Computed values

GGA-PBE run on SnSi4C5 [R3m], As(C) center (site 3 of 5), sublattice concentration 1/20 finished: calculated gap between filled and empty levels = 0.000 eV
HSEsol run on Al3GaAs2Sb2 [Pmm2] finished: calculated band gap = 1.18 eV
GGA-PBEsol run on MgZnSe2 [P-4m2] finished: mean electronic relative permittivity = 5.932, long-wavelength refractive index (mean over directions) = 2.436
PET-OMat-S+D3(BJ) (machine-learned potential) run on Ga6P3Sb2As [C2], (100) facet, thickness t = 18.4 Å finished: surface energy = 0.73 J/m2
PBEsol+D3(BJ) run on InGaAl2O6 [R3] finished: energy of mixing from InAlO3 and GaAlO3 in the R3c structure = 12.54 meV/atom
PBE+D3(BJ) run on BiNbS2Se2 [Pm], ultrathin sheet, 2-layer stack (remark: doubtful) finished: ionization energy = 5.50 eV
PBEsol+D3(BJ) run on KLiZnS2 [I-4m2], (100) facet, thickness t = 5.9 Å finished: ionization energy = 4.52 eV
PET-OMat-S (machine-learned potential) run on PtNiGe2 [Pmn21], (100) facet, thickness t = 5.4 Å finished: surface energy = 1.13 J/m2
r2SCAN+D3(BJ) run on wurtzite CdS [P63mc], Au substituting for Cd, 1 in 18 finished: net spin moment of the cell = 0.996 μB, largest spin moment on one atom = 0.251 μB
LDA run on Ga5N2P2As [R3m], (11-20) facet, thickness t = 3.6 Å finished: electron affinity = 3.72 eV
GGA-PBE run on CaLaCd2 [Fm-3m], (110) facet, thickness t = 8.1 Å (remark: doubtful: it includes the strain energy of another functional's geometry) finished: surface energy = 0.73 J/m2
HSE06@PBE run on SnPt2S6 [P-3m1], S(Sn)^{0} center, supercell size: 36 atoms finished: calculated widest gap near the Fermi level = 0.772 eV, calculated gap between filled and empty levels = 0.772 eV
GGA-PBE run on ZrTiN [Cmmm] finished: energy of formation = -1.28 eV/atom
MACE-MPA-0 (machine-learned potential) run on L12 AlFe3, (111) facet, thickness t = 8.3 Å finished: surface energy = 1.96 J/m2
GGA-PBEsol run on HfTaSe4, ultrathin sheet finished: work function = 4.93 eV
r²SCAN run on PtPd2Ni3Si3 [Amm2], (010) facet, thickness t = 5.3 Å finished: density of states within about 0.2 eV of the Fermi level = 0.319 states/eV per atom